DFT results

- tetragonal lanthanum zinc germanide LaZn3Ge [I4mm, tetragonal]: DFT (PBEsol) V/N 18.7 Å3/atom
- trigonal rubidium titanium chloride Rb2TiCl6 [P-3m1, trigonal]: r2SCAN meta-GGA computed direct gap Eg,dir 2.447 eV
- hexagonal BaCdOTe [P63mc, hexagonal]: PET-OMAD-S+D3(BJ) (machine-learned potential) (remark: without LO-TO splitting) highest phonon wavenumber at q = 0 (without LO–TO splitting) 499 cm^-1
- tetragonal intermetallic K2In2PbSn [P4mm, tetragonal]: MS-PBEl V/N 35.5 Å3/atom